First-principles data

- amorphous Ta2O5 with 4.7 OH per nm², reaction O-H* + Hf(OiPr)4 → O-Hf(OiPr)3* + iPrOH (Hf(OiPr)4 = tetraisopropoxohafnium), 1.27 nm² cell, gas at 10 Pa: transition-state theory on HSE06-D3(BJ)//r2SCAN+rVV10 (remark: r2SCAN+rVV10 missed its lab check on sticking probabilities; an upper limit; no saddle was found; one patch of a glass that a learned potential made; the adsorbed molecule has a nearly broken bond; the path is probably at a poor site; the slab has a lower form) log10 of the site-normalized net reaction rate in s⁻¹ at 150 °C, with competing channels neglected 4.1, log10 of the site-normalized net reaction rate in s⁻¹ at 250 °C, with competing channels neglected 4.1, log10 of the site-normalized net reaction rate in s⁻¹ at 350 °C, with competing channels neglected 4.0, log10 of the site-normalized net reaction rate in s⁻¹ at 450 °C, with competing channels neglected 4.0
- amorphous Al2O3 with 7.2 OH per nm², reaction O-H* + AlMe2(OiPr) → O-AlMe2* + iPrOH (AlMe2(OiPr) = isopropoxodimethylaluminium) at a full inhibitor layer of (dimethylamino)trimethylsilane (bound by SiMe3(NMe2) + H* → SiC3H9* + C2H7N; 2.7 per nm²), less one molecule per cell,, 1.11 nm² cell, gas at 10 Pa: transition-state theory on HSE06-D3(BJ)//r2SCAN+rVV10 (remark: not checked against measurements; one patch of a glass that a learned potential made; the slab has a lower form; with estimated vibrations) log10 of the site-normalized net reaction rate in s⁻¹ at 150 °C, with competing channels neglected 4.4, log10 of the site-normalized net reaction rate in s⁻¹ at 250 °C, with competing channels neglected 4.3, log10 of the site-normalized net reaction rate in s⁻¹ at 350 °C, with competing channels neglected 4.3
- clean ruthenium (0001) surface, reaction [C2H3O2]* + RuCpEt(CO)2 → [C2H3O2]Ru(C5H5)Et(CO)* + CO (RuCpEt(CO)2 = dicarbonyl(cyclopentadienyl)(ethyl)ruthenium) at a full inhibitor layer of acetic acid (bound by AcOH → C2H3O2* + ½ H2; 7.6 per nm²), less one molecule per cell,, 1.57 nm² periodic slab, gas held at 10 Pa: transition-state theory on r2SCAN+rVV10 (remark: not checked against measurements; from a constrained structure, not a true saddle; the final products' energy is unknown; with estimated vibrations) log10 of the site-normalized net reaction rate in s⁻¹ at 150 °C, with competing channels neglected -31.8, log10 of the site-normalized net reaction rate in s⁻¹ at 250 °C, with competing channels neglected -26.3, log10 of the site-normalized net reaction rate in s⁻¹ at 350 °C, with competing channels neglected -22.5
- a-Si$_{3}$N$_{4}$ with 4.3 NH$_{2}$/nm² and 4.3 NH/nm², reaction N-[C4H8O]* + HfCp2Me2 → N-Hf(C5H5)2Me* + [C4H8O]Me* (HfCp2Me2 = bis(cyclopentadienyl)dimethylhafnium) at a full inhibitor layer of butanal (bound by butanal → C4H8O*; 0.9 per nm²), 1.16 nm² periodic slab, gas held at 10 Pa: transition-state theory on optB88-vdW//r2SCAN+rVV10 (remark: not checked against measurements; a structure isn't fully relaxed; from a constrained structure, not a true saddle; its edge-sharing tetrahedra may be unusually reactive; one patch of a glass that a learned potential made; the final products' energy is unknown; the slab has a lower form; with estimated vibrations) log10 of the site-normalized net reaction rate in s⁻¹ at 150 °C, with competing channels neglected -44.1, log10 of the site-normalized net reaction rate in s⁻¹ at 250 °C, with competing channels neglected -36.2, log10 of the site-normalized net reaction rate in s⁻¹ at 350 °C, with competing channels neglected -30.9
- clean tungsten (110) surface, reaction HfCp2Me2 → Hf(C5H5)2Me* + Me* (HfCp2Me2 = bis(cyclopentadienyl)dimethylhafnium) at a full inhibitor layer of (dimethylamino)trimethylsilane (bound by SiMe3(NMe2) → SiC5H14N* + ½ H2; 2.0 per nm²), 1.48 nm² periodic slab, gas held at 10 Pa: transition-state theory on optB88-vdW//r2SCAN+rVV10 (remark: not checked against measurements; a product has no bond to the surface, and might desorb; the inhibitors move aside, over an unknown barrier; the product can fall back, so it assumes a further step that takes 1 s; with estimated vibrations) log10 of the site-normalized net reaction rate in s⁻¹ at 150 °C, with competing channels neglected -14.9, log10 of the site-normalized net reaction rate in s⁻¹ at 250 °C, with competing channels neglected -14.5, log10 of the site-normalized net reaction rate in s⁻¹ at 350 °C, with competing channels neglected -14.8
- a-SiO$_{2}$ with a surface OH coverage of 4.1 per nm², reaction O-[C3H9Si]* + MoO2Br2 → O-MoO2Br* + [C3H9Si]Br at a full inhibitor layer of (dimethylamino)trimethylsilane (bound by SiMe3(NMe2) + H* → SiC3H9* + C2H7N; 2.8 per nm²), less one molecule per cell,, 1.45 nm² periodic slab, gas held at 10 Pa: transition-state theory on HSE06-D3(BJ)//r2SCAN+rVV10 (remark: not checked against measurements; one patch of a glass that a learned potential made; the slab has a lower form; with estimated vibrations) log10 of the site-normalized net reaction rate in s⁻¹ at 250 °C, with competing channels neglected -10.9, log10 of the site-normalized net reaction rate in s⁻¹ at 400 °C, with competing channels neglected -8.6, log10 of the site-normalized net reaction rate in s⁻¹ at 550 °C, with competing channels neglected -7.1
- hydroxylated (-111) surface of monoclinic ZrO$_{2}$, with 4.5 bridging OH groups per nm², reaction O-[C4H12NSi]* + Zr(NMe2)4 → O-Zr(NMe2)3* + [C4H12NSi]NMe2* (Zr(NMe2)4 = tetrakis(dimethylamido)zirconium) at a full inhibitor layer of bis(dimethylamino)dimethylsilane (bound by SiMe2(NMe2)2 + H* → SiC4H12N* + C2H7N; 2.3 per nm²), 1.33 nm² periodic slab, gas held at 10 Pa: transition-state theory on HSE06-D3(BJ)//r2SCAN+rVV10 (remark: not checked against measurements; from a constrained structure, not a true saddle; the final products' energy is unknown; the reference layer relaxed to a lower form; with estimated vibrations) log10 of the site-normalized net reaction rate in s⁻¹ at 150 °C, with competing channels neglected -49.2, log10 of the site-normalized net reaction rate in s⁻¹ at 250 °C, with competing channels neglected -41.4, log10 of the site-normalized net reaction rate in s⁻¹ at 350 °C, with competing channels neglected -36.1
- a-TiO$_{2}$ with a surface OH coverage of 4.1 per nm², reaction O-H* + Mo(NtBu)2(NMe2)2 → O-Mo(NtBu)(NHtBu)(NMe2)2* (Mo(NtBu)2(NMe2)2 = bis(tert-butylimido)bis(dimethylamido)molybdenum), 1.46 nm² periodic slab, gas held at 10 Pa: transition-state theory on HSE06-D3(BJ)//r2SCAN+rVV10 (remark: r2SCAN+rVV10 missed its lab check on sticking probabilities; one patch of a glass that a learned potential made; the product can fall back, so it assumes a further step that takes 1 s) log10 of the site-normalized net reaction rate in s⁻¹ at 150 °C, with competing channels neglected 4.2, log10 of the site-normalized net reaction rate in s⁻¹ at 250 °C, with competing channels neglected 1.7, log10 of the site-normalized net reaction rate in s⁻¹ at 350 °C, with competing channels neglected -1.7, log10 of the site-normalized net reaction rate in s⁻¹ at 450 °C, with competing channels neglected -4.1
- clean TiN(100), reaction MoO2Cl2 → MoO2Cl2* (between the inhibitors) at a full inhibitor layer of aniline (bound by aniline → C6H6N* + ½ H2; 4.5 per nm²), 1.78 nm² periodic slab, gas held at 10 Pa: transition-state theory on rev-vdW-DF2//r2SCAN+rVV10 (remark: not checked against measurements; from a constrained structure, not a true saddle; its electronic state is in doubt; the top may be a constrained point on the way into the layer; with estimated vibrations) log10 of the site-normalized net reaction rate in s⁻¹ at 250 °C, with competing channels neglected -11.1, log10 of the site-normalized net reaction rate in s⁻¹ at 400 °C, with competing channels neglected -8.7, log10 of the site-normalized net reaction rate in s⁻¹ at 550 °C, with competing channels neglected -7.2
- Si0.5Ge0.5(100)-(2×1), with one H on each dimer atom, reaction Si-H* + Ge2H6 → Si-GeH2(GeH3)* + H2, 1.22 nm² cell, gas at 10 Pa: transition-state theory on ωB97M-V//r2SCAN+rVV10 (remark: r2SCAN+rVV10 missed its lab check on sticking probabilities; one random arrangement of the alloy; with estimated vibrations) log10 of the site-normalized net reaction rate in s⁻¹ at 150 °C, with competing channels neglected -24.3, log10 of the site-normalized net reaction rate in s⁻¹ at 250 °C, with competing channels neglected -19.5, log10 of the site-normalized net reaction rate in s⁻¹ at 350 °C, with competing channels neglected -16.2, log10 of the site-normalized net reaction rate in s⁻¹ at 450 °C, with competing channels neglected -13.8
- H/4H-SiC(0001) (one H on every first-layer Si), reaction Si-H* + Hf(NMe2)4 → Si-NMe2* + HfH(NMe2)3 (Hf(NMe2)4 = tetrakis(dimethylamido)hafnium), 0.98 nm² periodic slab, gas held at 10 Pa: transition-state theory on HSE06-D3(BJ)//r2SCAN+rVV10 (remark: r2SCAN+rVV10 missed its lab check on sticking probabilities; on the hexagonally stacked one of this polytype's two terraces; with estimated vibrations) log10 of the site-normalized net reaction rate in s⁻¹ at 150 °C, with competing channels neglected -19.6, log10 of the site-normalized net reaction rate in s⁻¹ at 250 °C, with competing channels neglected -16.9, log10 of the site-normalized net reaction rate in s⁻¹ at 350 °C, with competing channels neglected -15.0, log10 of the site-normalized net reaction rate in s⁻¹ at 450 °C, with competing channels neglected -13.6
- amorphous HfO2 with 6.7 OH per nm², reaction C2H5O* + H2O → EtOH + OH* at a full inhibitor layer of ethanol (bound by EtOH + OH* → C2H5O* + H2O; 5.9 per nm²), 1.19 nm² cell, gas at 10 Pa: transition-state theory on r2SCAN+rVV10 (remark: this method missed its lab check on layers' densities and losses; one patch of a glass that a learned potential made; the reference surface relaxed to a lower form) log10 of the site-normalized net reaction rate in s⁻¹ at 150 °C, with competing channels neglected 3.7, log10 of the site-normalized net reaction rate in s⁻¹ at 250 °C, with competing channels neglected 4.2, log10 of the site-normalized net reaction rate in s⁻¹ at 350 °C, with competing channels neglected 4.0, log10 of the site-normalized net reaction rate in s⁻¹ at 450 °C, with competing channels neglected 3.7
- bare Pt(111), reaction [C4H9S]* + Hf(NMe2)4 → NMe2* + [C4H9S]Hf(NMe2)3 (Hf(NMe2)4 = tetrakis(dimethylamido)hafnium) at a full inhibitor layer of butanethiol (bound by BuSH → C4H9S* + ½ H2; 5.4 per nm²), less one molecule per cell,, 1.67 nm² cell, gas at 10 Pa: transition-state theory on rev-vdW-DF2//r2SCAN+rVV10 (remark: not checked against measurements; a surface atom is drawn up, over an unknown barrier; from a constrained structure, not a true saddle; the final products' energy is unknown; with estimated vibrations) log10 of the site-normalized net reaction rate in s⁻¹ at 150 °C, with competing channels neglected -37.0, log10 of the site-normalized net reaction rate in s⁻¹ at 250 °C, with competing channels neglected -31.1, log10 of the site-normalized net reaction rate in s⁻¹ at 350 °C, with competing channels neglected -27.1
- clean copper (111) surface, reaction Hf(MeCp)2Me(OMe) → Hf(MeCp)2(OMe)* + Me* (Hf(MeCp)2Me(OMe) = methoxo(methyl)bis(methylcyclopentadienyl)hafnium) at a full inhibitor layer of acetic acid (bound by AcOH → C2H3O2* + ½ H2; 6.7 per nm²), 1.48 nm² periodic slab, gas held at 10 Pa: transition-state theory on r2SCAN+rVV10 (remark: not checked against measurements; a higher saddle may lie on the way; a lower path may exist; a product has no bond to the surface, and might desorb; an unconfirmed saddle; its electronic state is in doubt; the inhibitors move aside, over an unknown barrier; the product can fall back, so it assumes a further step that takes 1 s; with estimated vibrations) log10 of the site-normalized net reaction rate in s⁻¹ at 150 °C, with competing channels neglected -29.4, log10 of the site-normalized net reaction rate in s⁻¹ at 250 °C, with competing channels neglected -24.5, log10 of the site-normalized net reaction rate in s⁻¹ at 350 °C, with competing channels neglected -21.9
- clean TiSi$_{2}$(001) with the C54 structure, reaction MoO2Cl2 → MoO2Cl* + Cl* at a full inhibitor layer of butanal (bound by butanal → C4H7O* + H*; 3.8 per nm²), less one molecule per cell,, 1.57 nm² periodic slab, gas held at 10 Pa: transition-state theory on r2SCAN+rVV10 (remark: not checked against measurements; an unconfirmed saddle; other bonds change too; the inhibitors move aside, over an unknown barrier; the product can fall back, so it assumes a further step that takes 1 s; the slab has a lower form; with estimated vibrations) log10 of the site-normalized net reaction rate in s⁻¹ at 250 °C, with competing channels neglected 3.8, log10 of the site-normalized net reaction rate in s⁻¹ at 400 °C, with competing channels neglected 3.9, log10 of the site-normalized net reaction rate in s⁻¹ at 550 °C, with competing channels neglected 3.3